Simulation summary

compound  space group  functional  remark  theoretical bandgap [eV]
RuBa2N2  I4/mmm, no. 139  r2SCAN meta-GGA  doubtful: the gap is so narrow that the bands may be crossed or inverted  0.08